Calculated properties

crystal & space group & system & method & remark & result \\
\hline
hexagonal C2 Nb1 Ta1 & P6̄m2 & under biaxial strain of +1.6% in the (0001) plane & PET-OMat-S (machine-learned potential) & - & energy relative to the unstrained structure 9.794 meV per atom; average in-plane stress (σ_xx + σ_yy)/2 (tensile > 0) 7.119 GPa \\
monoclinic Si7 Sn1 & Pm & under biaxial strain of -1% in the (001) plane & GFN1-xTB (tight binding) & - & energy relative to the unstrained structure 2.293 meV per atom; average in-plane stress (σ_xx + σ_yy)/2 (tensile > 0) -1.589 GPa \\
orthorhombic Co5 Fe4 Pt1 & Cmmm & -0.5% [001] uniaxial strain & EAM (force field) & - & energy relative to the unstrained structure 0.156 meV per atom; uniaxial stress (+ tensile, − compressive) -0.861 GPa \\
Nb2AsP & Pc & -1% uniaxial strain along [100] & DFT (PBEsol) & - & energy relative to the unstrained structure 2.071 meV per atom; uniaxial stress (+ tensile, − compressive) -3.828 GPa \\
orthorhombic Ge1 Ni4 Si3 & Amm2 & under biaxial strain of -0.75% in the (001) plane & MACE-MPA-0 (machine-learned potential) & - & energy relative to the unstrained structure 1.152 meV per atom; average in-plane stress (σ_xx + σ_yy)/2 (tensile > 0) -2.083 GPa \\
ZrO2 & P42/nmc & +1% uniaxial strain along [001], other dimensions held & PET-MAD-S 1.6 (machine-learned potential) & - & energy relative to the unstrained structure 1.013 meV per atom; uniaxial stress (+ tensile, − compressive) 2.822 GPa \\
monoclinic Bi1 Br8 Nb1 & C2/m & under biaxial strain of +1.5% in the (001) plane & PBE+D3(BJ) & - & energy relative to the unstrained structure 1.203 meV per atom; average in-plane stress (σ_xx + σ_yy)/2 (tensile > 0) 0.438 GPa \\
trigonal Ge1 Si3 & P3m1 & biaxially strained by +2% in the (101̄0) plane, cell otherwise fixed & SevenNet-0 (machine-learned potential) & - & energy relative to the unstrained structure 9.858 meV per atom; average in-plane stress (σ_xx + σ_yy)/2 (tensile > 0) 3.511 GPa \\
rhombohedral C7 Nb6 Ta1 & R3̄m & +1% [112̄0] uniaxial strain & PET-MAD-S 1.6 (machine-learned potential) & - & energy relative to the unstrained structure 0.725 meV per atom; uniaxial stress (+ tensile, − compressive) 2.187 GPa \\
rhombohedral Al3 N8 Sc5 & R3̄m & uniaxial [11̄00] strain of -4.5%, laterally clamped & SevenNet-l3i5+D3(BJ) (machine-learned potential) & - & energy relative to the unstrained structure 27.46 meV per atom; uniaxial stress (+ tensile, − compressive) -20.45 GPa \\
monoclinic Br4 Cl2 La1 Sc1 & Pm & +0.75% [001] uniaxial strain & r2SCAN meta-GGA & - & energy relative to the unstrained structure 0.052 meV per atom; uniaxial stress (+ tensile, − compressive) 0.060 GPa \\
Ge1 S1 Se1 & - & atomically thin sheet, -3% equibiaxial in-plane strain & MACE-MPA-0 (machine-learned potential) & - & energy relative to the unstrained structure 22.39 meV per atom; avg. in-plane σ_2D (tension > 0) -3.678 N/m \\
Cd1 Te1 & - & -1% [001] uniaxial strain & PET-OMAD-S (machine-learned potential) & - & energy relative to the unstrained structure 0.206 meV per atom; uniaxial stress (+ tensile, − compressive) -0.206 GPa \\
zinc-blende ZnS & F-43m & -0.5% biaxial strain in the (111) plane & PET-OMat-S (machine-learned potential) & - & energy relative to the unstrained structure 0.444 meV per atom; average in-plane stress (σ_xx + σ_yy)/2 (tensile > 0) -0.731 GPa \\
monoclinic Al1 Ga1 In2 N4 & Pm & +2% [001] uniaxial strain & PET-MAD-S 1.6 (machine-learned potential) & - & energy relative to the unstrained structure 3.536 meV per atom; uniaxial stress (+ tensile, − compressive) 4.274 GPa \\
orthorhombic Gd1 O3 Sc1 & Pnma & uniaxial [010] strain of +1.6%, laterally clamped & rigid-ion Morse (force field) & - & energy relative to the unstrained structure 2.366 meV per atom; uniaxial stress (+ tensile, − compressive) 3.611 GPa \\
Sb2AsPO10 & C2 & +1.5% uniaxial strain along [001] & DFT (PBE) & - & energy relative to the unstrained structure 1.832 meV per atom; uniaxial stress (+ tensile, − compressive) 3.224 GPa \\
MoSTe & R3m & -1.5% biaxial strain in the (0001) plane & PBE+D3(BJ) & - & energy relative to the unstrained structure 6.476 meV per atom; average in-plane stress (σ_xx + σ_yy)/2 (tensile > 0) -3.312 GPa \\
Cl2 I1 P1 Sc2 & - & atomically thin sheet, -1.5% equibiaxial in-plane strain & DFT (PBEsol) & - & energy relative to the unstrained structure 3.362 meV per atom; avg. in-plane σ_2D (tension > 0) -1.296 N/m \\
t-Te & - & uniaxial [0001] strain of +3.6%, laterally clamped & rev-vdW-DF2 & - & energy relative to the unstrained structure 9.460 meV per atom; uniaxial stress (+ tensile, − compressive) 2.366 GPa \\
orthorhombic Si6 Ta2 Ti1 & C222 & uniaxial [100] strain of +1.6%, laterally clamped & PET-MAD-S 1.6 (machine-learned potential) & - & energy relative to the unstrained structure 3.303 meV per atom; uniaxial stress (+ tensile, − compressive) 4.693 GPa \\
tetragonal Cu2 O2 Sr1 & I4₁/amd & under biaxial strain of -1% in the (110) plane & rigid-ion Morse (force field) & doubtful: it relaxed to a cell whose proportions differ from the given one's by over 8% & energy relative to the unstrained structure 1.135 meV per atom; average in-plane stress (σ_xx + σ_yy)/2 (tensile > 0) -1.334 GPa \\
orthorhombic As1 Ga1 In1 Sb1 & Pmm2 & under biaxial strain of +1.6% in the (100) plane & PET-OMat-S (machine-learned potential) & - & energy relative to the unstrained structure 4.260 meV per atom; average in-plane stress (σ_xx + σ_yy)/2 (tensile > 0) 1.397 GPa \\
TaW2Mo3C6 & P3m1 & -0.75% biaxial strain in the (0001) plane & PET-MAD-S 1.6 (machine-learned potential) & - & energy relative to the unstrained structure 2.359 meV per atom; average in-plane stress (σ_xx + σ_yy)/2 (tensile > 0) -4.772 GPa \\